Calculations on B2 TiRu in Pm-3m with DFT (PBEsol) yield a density of states within about 0.2 eV of the Fermi level of 0.263 states/eV per atom, a mean Fermi velocity of 6.906 10⁵ m/s and a melting point of 2438 K. As measured, it has a melting point of 2120 °C (CsCl type).

Calculations on intermetallic CoNiSn in P3m1 with DFT (PBE) yield a density of states within about 0.2 eV of the Fermi level of 0.825 states/eV per atom, a spin polarisation near the Fermi level of -22.48 % and a largest spin moment on one atom of 0.766 μB.

With r2SCAN meta-GGA, we obtain for C1 N1 Nb1 Ta1 in Pmm2 (+2% uniaxial strain along [010]) a density of states within about 0.2 eV of the Fermi level of 0.532 states/eV per atom, a mean Fermi velocity of 3.711 10⁵ m/s, an energy relative to the unstrained cell of 6.620 meV/atom and a uniaxial stress, positive in tension of 9.278 GPa.

Calculations on NiB (nickel boride) in Cmcm with DFT (PBEsol) yield a density of states within about 0.2 eV of the Fermi level of 0.282 states/eV per atom, a mean Fermi velocity of 4.844 10⁵ m/s, a Drude plasma energy (mean over directions) of 4.960 eV and a resistivity times mean free path, ρλ (mean over directions) of 10.82 10⁻¹⁶ Ω m².

Calculations on CoSe (cobalt selenide) in P6_3/mmc (at 3 GPa) with DFT (PBE) yield a density of states within about 0.2 eV of the Fermi level of 0.972 states/eV per atom and a mean Fermi velocity of 3.428 10⁵ m/s.

Calculations on intermetallic AuAg2Pb2 in Aea2 (on the lattice of AuAg2In2) with DFT (PBE) (remark: doubtful) yield a density of states within about 0.2 eV of the Fermi level of 0.316 states/eV per atom.

Calculations on A15 Mo3Ir (+1.5% biaxial strain in the (110) plane) with DFT (PBEsol) yield a density of states within about 0.2 eV of the Fermi level of 1.213 states/eV per atom, an energy relative to the unstrained cell of 9.497 meV/atom and a mean in-plane stress, positive in tension of 6.640 GPa.

Calculations on MoReTe4 in P-6m2 with DFT (PBE) yield a density of states within about 0.2 eV of the Fermi level of 0.489 states/eV per atom, a spin polarisation near the Fermi level of 39.04 % and a largest spin moment on one atom of 0.704 μB.

With DFT (PBEsol), we obtain for MoVC (molybdenum vanadium carbide) in P3m1 a density of states within about 0.2 eV of the Fermi level of 0.491 states/eV per atom and a mean Fermi velocity of 4.570 10⁵ m/s.

Calculations on AuGaO2 in P3m1 with PBE+U+D3(BJ) (remark: doubtful) yield a density of states within about 0.2 eV of the Fermi level of 0.320 states/eV per atom.

Calculations on Br1 Mn2 Sb1 in R3m with rev-vdW-DF2 yield a density of states within about 0.2 eV of the Fermi level of 0.529 states/eV per atom, a mean Fermi velocity of 2.417 10⁵ m/s and a largest spin moment on one atom of 3.015 μB.

With DFT (PBE), we obtain for L10 FePd in P4/mmm a density of states within about 0.2 eV of the Fermi level of 0.690 states/eV per atom, a mean Fermi velocity of 4.634 10⁵ m/s, a spin polarisation near the Fermi level of -61.86 %, a shear modulus (Hill average) of 75.97 GPa, a Young's modulus (Hill average) of 198.1 GPa and an elastic constant C11 of 307.7 GPa.

Calculations on TlCu4S3 (thallium copper sulfide) in P4/mmm with TPSS yield a density of states within about 0.2 eV of the Fermi level of 0.468 states/eV per atom.

With DFT (PBEsol), we obtain for AlTaS4 in Cmmm (-2% uniaxial strain along [100]) a density of states within about 0.2 eV of the Fermi level of 0.159 states/eV per atom, an energy relative to the unstrained cell of 6.571 meV/atom and a uniaxial stress, positive in tension of -5.300 GPa.

With DFT (PBE), we obtain for Sr2RuTaO6 in P4/mmm a density of states within about 0.2 eV of the Fermi level of 0.259 states/eV per atom and a largest spin moment on one atom of 0.805 μB.

With PBE+D3(BJ), we obtain for InGa3Te4 (indium gallium telluride) in P3m1 (+1.5% biaxial strain in the (0001) plane) (remark: doubtful) a density of states within about 0.2 eV of the Fermi level of 0.022 states/eV per atom.

Calculations on intermetallic RhHgPb4 in I422 (+1.5% uniaxial strain along [100]) with DFT (PBE) yield a density of states within about 0.2 eV of the Fermi level of 0.595 states/eV per atom, an energy relative to the unstrained cell of 0.642 meV/atom and a uniaxial stress, positive in tension of 0.544 GPa.

Calculations on MnSe in P63/mmc (at 4 GPa) with DFT (PBEsol) (remark: not the ground state) yield a density of states within about 0.2 eV of the Fermi level of 0.818 states/eV per atom, a mean Fermi velocity of 3.783 10⁵ m/s, a spin polarisation near the Fermi level of -14.73 % and a largest spin moment on one atom of 3.222 μB.

Calculations on Ta2NbN3 (tantalum niobium nitride) in P-6 with DFT (PBEsol) (remark: doubtful) yield a density of states within about 0.2 eV of the Fermi level of 0.106 states/eV per atom.

Calculations on ZrW2HfSi4 (zirconium tungsten hafnium silicide) in Pmm2 (at 4 GPa) with r2SCAN meta-GGA yield a density of states within about 0.2 eV of the Fermi level of 0.356 states/eV per atom.

Calculations on HfZr in P-6m2 with WC yield a density of states within about 0.2 eV of the Fermi level of 0.976 states/eV per atom and a mean Fermi velocity of 3.207 10⁵ m/s.

With DFT (PBE), we obtain for ScTaIn2As2 (scandium tantalum indium arsenide) in F222 (+2.25% biaxial strain in the (001) plane) a density of states within about 0.2 eV of the Fermi level of 0.493 states/eV per atom.

With DFT-LDA, we obtain for VNbO4 (vanadium niobium oxide) in Cmmm a density of states within about 0.2 eV of the Fermi level of 0.594 states/eV per atom, a spin polarisation near the Fermi level of 80.81 % and a largest spin moment on one atom of 1.430 μB.

With DFT (PBEsol), we obtain for NbTiO4 in Cmmm a density of states within about 0.2 eV of the Fermi level of 0.562 states/eV per atom and an energy relative to the P4/mmm structure of -172.4 meV/atom.